Simulation summary

According to PBEsol, orthorhombic AuAg2Sn3 in Fmm2, #42 (ε = -3% along [100], all other strain components zero) (remark: doubtful) has an E_strain of 8.588 meV per atom. At the PET-OMat-S (machine-learned potential) level, orthorhombic PtNiGe2 in Pmc2_1, #26 (ε_biax = -2.4% in the (001) plane) shows an E_strain of 7.167 meV per atom and an average in-plane stress (tensile positive) of -3.257 GPa. According to PET-OMat-S (machine-learned potential), tetragonal TiNb2CN2 in I4mm, #107 (uniaxial [001] strain of -1.6%) has an E_strain of 4.208 meV per atom and an axial stress under uniaxial loading (tensile positive) of -7.964 GPa. According to r2SCAN, a sheet of Zr4SSe7 (-1.5% biaxial strain in its plane) has an E_strain of 5.228 meV per atom and an average in-plane stress (tensile positive) of -1.384 N/m. At the PBEsol+D3 level, Hg2SSe in P-4m2 (+1% biaxial strain in the (001) plane) shows an E_strain of 0.500 meV per atom and an average in-plane stress (tensile positive) of 0.335 GPa. At the LDA level, monoclinic In2Al2N3As in Cm, #8 (uniaxial [010] strain of -1.2%) shows an E_strain of 1.002 meV per atom and an axial stress under uniaxial loading (tensile positive) of -1.773 GPa. According to PET-OMAD-S (machine-learned potential), rhombohedral Cu2O in R-3m, #166 (uniaxial [1-100] strain of -1.2%) has an E_strain of 0.028 meV per atom and an axial stress under uniaxial loading (tensile positive) of -0.045 GPa. At the vdW-DF-C09 level, tetragonal K2TaNbO6 in P4mm, #99 (ε_biax = +1% in the (001) plane) shows an E_strain of 3.358 meV per atom and an average in-plane stress (tensile positive) of 4.243 GPa. At the MACE-MPA-0 (machine-learned potential) level, RhCo in P3m1 (-1.2% biaxial strain in the (0001) plane) shows an E_strain of 5.939 meV per atom and an average in-plane stress (tensile positive) of -6.330 GPa. According to PBEsol, monoclinic Cs2AlGaS4 in C2, #5 (ε_biax = +2.4% in the (001) plane) has an E_strain of 2.122 meV per atom and an average in-plane stress (tensile positive) of 0.588 GPa. At the rVV10 level, monoclinic W3MoSe4Te4 in Pm, #6 (+1.2% shear deformation between [001] and [010]) shows an E_strain of 0.168 meV per atom and a τ of 0.170 GPa. According to r2SCAN+rVV10, trigonal Sn2SiGe3 in P3m1, #156 (ε_biax = +1.5% in the (0001) plane) has an E_strain of 5.322 meV per atom and an average in-plane stress (tensile positive) of 2.173 GPa. According to r2SCAN, monoclinic ordered Sn0.5625Si0.4375 in Cm, #8 (ε_biax = +3.6% in the (001) plane) has an E_strain of 21.31 meV per atom and an average in-plane stress (tensile positive) of 3.218 GPa. At the EAM (force field) level, orthorhombic TiTaW in Imma, #74 (uniaxial [001] strain of -1.2%) shows an E_strain of 1.279 meV per atom and an axial stress under uniaxial loading (tensile positive) of -1.858 GPa. At the PET-OMat-S (machine-learned potential) level, Ge2SiN4 in Cc (-1% biaxial strain in the (001) plane) shows an E_strain of 3.021 meV per atom and an average in-plane stress (tensile positive) of -4.472 GPa. At the SevenNet-l3i5+D3(BJ) (machine-learned potential) level, trigonal ordered Na0.75Li0.25S in P-3m1, #164 (under biaxial strain of +2.4% in the (0001) plane, other dimensions fixed) shows an E_strain of 5.190 meV per atom and an average in-plane stress (tensile positive) of 1.647 GPa.